Simulation summary

Crystal; Space group; Case; Functional; Remark; Result; lab value
YGa₂; P6/mmm, No. 191; -; DFT (PBEsol); -; "volumetric mass density 6.254 g/cc; mean nearest-neighbour (NN) spacing 2.648 Å; cell parameter a 4.161 Å; unit-cell edge length c 4.044 Å; ⟨d⟩ from the Y site to its 14 NNs 3.269 Å"; a = 4.217, c = 4.111 Å (AlB2 type)
ScZrRuPt; F-43m; +1% biaxial strain in the (001) plane; DFT (PBEsol); -; "electronic density of states near the Fermi level (within about 0.2 eV) 0.685 states/eV per atom; mean Fermi velocity ⟨vF⟩ 4.581 10⁵ m/s; mean biaxial stress (tension positive) -0.277 GPa"; -
ordered Mg₀.₇₅Zn₀.₂₅Te; R3̄m, No. 166; -; PET-MAD-S 1.6 (machine-learned potential); without LO-TO splitting; highest Γ-point phonon frequency 271 1/cm; -
Li₃PS₃; R3m, No. 160; -; DFT (PBEsol); without LO-TO splitting; highest Γ-point phonon frequency 441 1/cm; -